Simulation summary

tetragonal Au4MnSe4 (I-42m), at the lattice parameters of Au4MnTe4 by DFT-HSE06 → mean density of states in a window of roughly ±0.2 eV centred on EF 0.412 states/eV per atom, spin polarization ratio near the Fermi energy 42.03 %, largest atomic spin magnetic moment 4.463 μ_B